Computed values

HSE06 run on La2Ag2Al in Immm finished: density of states within about 0.2 eV of the Fermi level = 0.717 states/eV per atom